Formula; Space group; System; Method; Remark; Result
LiYAgP2; Pmmm; -; GGA-PBEsol; -; lowest optical phonon at the zone centre (negative if imaginary) 79.27 cm⁻¹
Tl2VCS; P-6m2; -; LDA; doubtful; formation energy 0.28 eV/atom
FeNiSi2O6; R-3; (0001) biaxial strain, ε = -1%; GGA-PBE; -; "density of states within about 0.2 eV of the Fermi level 0.472 states/eV per atom; spin polarisation near the Fermi level -100 %; largest spin moment on one atom 3.708 μB; energy relative to the unstrained cell 2.043 meV/atom; mean in-plane stress, positive in tension -2.854 GPa"
molybdenum ditelluride (MoTe2); -; freestanding sheet, in-plane strain: +2%, biaxial; HSE; -; ionization potential 5.32 eV